DFT results

[Mo(C2H4NO2)(OH)3(H2O)] species in an aqueous medium, octahedral, triplet, ligand bound by 1 amine N and 1 carboxyl O; ligand, in any protonation state: glycinate
functional: B3LYP-D4/C-PCM with 12 explicit outer waters
average distance from molybdenum to the coordinated carboxyl oxygen: 2.076 Å
average bond distance between Mo and the amine N of the ligand: 2.264 Å
average Mo–OH bond length: 1.966 Å
average Mo–OH₂ bond length: 2.177 Å
hydrogen-bond number N_HB (donor: solute, acceptor: outer waters): 6
n_HB accepted from outer-shell waters: 5